Computed values

Task: estimate the DFT-r2SCAN result for cubic MgAgSn intermetallic (F-43m).
Answer: formation energy -0.15 eV atom⁻¹

Q: What does PET-MAD-S 1.6 (machine-learned potential) give for monoclinic Ca2Cu2Ga intermetallic (C2/c)?
A: The B_0 is 53 GPa.

Q: What does B3LYP give for LiSrAs (Pnma)?
A: The calculated E_gap is 2.20 eV.

Q: What does DFT-PBEsol give for ThCuPO (P4/nmm)?
A: The D(E) averaged from about 0.2 eV below to about 0.2 eV above E_F is 0.058 states/eV per atom.